formula; symmetry; functional; result
orthorhombic PtRh5Ta6; Immm, orthorhombic; DFT-r2SCAN; "elastic constant (C11) 323 GPa; elastic constant (C12) 185 GPa; elastic constant (C13) 256 GPa; elastic constant (C22) 434 GPa; elastic constant (C23) 183 GPa; elastic constant (C33) 324 GPa"
orthorhombic Pd8MnSb2; Imm2, orthorhombic; DFT-r2SCAN; volume 16.4 Å³/atom
orthorhombic Sc4C2Sb; Cmcm, orthorhombic; DFT-r2SCAN; largest spin moment within a sphere 0.17 μB
orthorhombic YbCmSe3; Cmcm, orthorhombic; r2SCAN+rVV10; "site moments (Yb) -0.64 μB; site moments (Cm) 6.75 μB"
rhombohedral AlGa3O6; R-3, rhombohedral; r2SCAN shifted to the HSE06 gap; "refractive index at 589 nm (across c) 1.89; refractive index at 589 nm (along c) 1.87"
CsIr2As2; I4/mmm; DFT-r2SCAN; "electrons per atom (filled shells, As 4p) 3.6; band centre from the Fermi level (filled shells, As 4p) -4.70 eV"
rhombohedral Np3NaCs3S8; R-3m, rhombohedral; r2SCAN+rVV10 shifted to the HSE06 gap; "refractive index at long wavelengths 2.20; electronic permittivity 4.83; refractive index at 589 nm 2.37; birefringence at long wavelengths 0.180; birefringence at 589 nm 0.302; onset of direct absorption at 1 per μm 2.45 eV"
monoclinic Cs2AgC2O6; C2/m, monoclinic; r2SCAN shifted to the HSE06 gap; "refractive index at 589 nm (along b) 1.21; refractive index at 589 nm (along a) 1.65; refractive index at 589 nm (perpendicular to the ab plane) 1.86"